Computed values

1. LiNbO3 [C2/c], (001) surface, 4.9 Å film: PBEsol surface energy σ 1.6 J m-2
2. ordered Ga0.4Al0.6Sb [C2], (100) surface, film thickness 14.6 Å: PW91 (remark: doubtful: it includes the strain energy of another functional's geometry) surface energy σ 0.8 J m-2
3. TaSiAs [P4/nmm], (100) surface, film thickness 8.7 Å: PBEsol surface energy σ 2.1 J m-2
4. silica [I-4], (110) surface, film thickness 18.8 Å: LDA (remark: doubtful: it includes the strain energy of another functional's geometry) surface energy σ 1.8 J m-2 [measured: SiO2 (phase not stated): mean surface energy 0.307 J/m² (silica)]
5. CrTaO4 [Cmmm], (100) surface, 6.5 Å film: PET-OMat-S (machine-learned potential) surface energy σ 1.6 J m-2
6. Al2NP [R3m], (11-20) surface, 6.9 Å film: TPSS (remark: doubtful: it includes the strain energy of another functional's geometry) surface energy σ 0.5 J m-2
7. cubic aluminum phosphide, (110) surface, film thickness 7.8 Å: PBE surface energy σ 0.9 J m-2
8. theta-alumina, (100) surface, film thickness 11.6 Å: PBEsol (remark: doubtful: it includes the strain energy of another functional's geometry) surface energy σ 0.8 J m-2 [measured: Al2O3 (phase not stated): mean surface energy 0.905 J/m² (polycrystal)]
9. ordered Hf0.5Ti0.5O2 [P-42_1m], (100) surface, film thickness 7.0 Å: MACE-MPA-0 (machine-learned potential) surface energy σ 0.9 J m-2
10. TiMoAlC [P-3m1], (11-20) surface, 4.5 Å film: PET-MAD-S 1.6 (machine-learned potential) surface energy σ 2.6 J m-2
11. Ga5InP3As3 [P31m], (10-10) surface, film thickness 18.1 Å: PBE surface energy σ 0.5 J m-2
12. zinc-blende ZnO, (110) surface, film thickness 8.0 Å: LDA surface energy σ 1.2 J m-2
13. Nb3Ta2CN4 [I4/mmm], (110) surface, film thickness 4.4 Å: r²SCAN (remark: doubtful: it includes the strain energy of another functional's geometry) surface energy σ 1.3 J m-2
14. Al2AsSb [P3m1], (11-20) surface, 8.4 Å film: PET-OMAD-S (machine-learned potential) surface energy σ 0.6 J m-2
15. ordered Cd0.5Zn0.5Te [R3m], (11-20) surface, film thickness 9.0 Å: revPBE (remark: doubtful: it includes the strain energy of another functional's geometry) surface energy σ 0.2 J m-2
16. WMoSi4 [C2/m], (100) surface, 3.9 Å film: PBE surface energy σ 2.3 J m-2